DFT results

PBE gives TeSe (space group C2) a heat of formation of -0.02 eV per atom.
MACE-MPA-0 (machine-learned potential) gives NiCu (space group Pm-3m) a heat of formation of 0.09 eV per atom.
PBEsol predicts that ScInN2 (space group P3m1) has a heat of formation of -0.89 eV per atom.
optB86b-vdW gives Sn$_2$Pb$_2$Ge$_4$SeS$_7$ (space group Cm) (remark: doubtful: it includes the strain energy of another functional's geometry) a heat of formation of -0.51 eV per atom.
optB88-vdW predicts that TaWTe$_4$ (space group P-6m2) has a heat of formation of -0.13 eV per atom.
PBE+D3 predicts that MgSbSe$_3$ (space group R-3) (remark: doubtful: it includes the strain energy of another functional's geometry) has a heat of formation of -0.51 eV per atom.
SevenNet-l3i5 (machine-learned potential) predicts that InGa$_2$AlSb$_3$As (space group Cm) has a heat of formation of -0.17 eV per atom.
WC gives AgGaTe2 (space group I-42d) (remark: doubtful: it includes the strain energy of another functional's geometry) a heat of formation of -0.22 eV per atom. Experiment gives it a formation enthalpy of -140.2 kJ/mol.